{"compound": "diamond cubic silicon", "system": "As_Si-Pt_Si associate, charge 0, spin 1/2, about Cs symmetry, nucleus: Si with 1 Pt at 2.33 Å and 3 Si at 2.33 to 2.40 Å, 2.33 Å from the atom with the most spin, mean of 2 alike", "method": "r²SCAN on HSE06 geometries", "remark": "the isotropic part lacks core polarization", "isotropic hyperfine interaction with the ²⁹Si nucleus [MHz]": -86.0, "b(²⁹Si) (A∥ = a + 2b) [MHz]": -16.1}